compound  system  theory  remark  top of the slab's occupied states relative to vacuum at the end of the step, with any evolved gas removed [eV]  E_LUMO of the reacted slab (E_vac = 0, any gas product removed) [eV]  change in supercell dipole along the outward surface normal, from the pre-reaction surface to the post-reaction surface free of gaseous products [e Å]
SiO2 (amorphous, free surface OH: 1.4 nm⁻²)  etch step (*O)SiF3 + H2O(g) → *OH + SiF3(OH)(g) (H2O breaking the last Si-O back bond; once the site has reacted with 2 HF), Si site with initial Si-F bond lengths of 1.56, 1.57 and 1.58 Å and Si-O of 1.59 Å, cleavage of the 1.59 Å bond, 1.45 nm² surface cell  r2SCAN+rVV10  one patch of a glass that a learned potential made; one site of one small amorphous model; the surface is metastable, as it has a lower form  -7.81  -2.18  0.11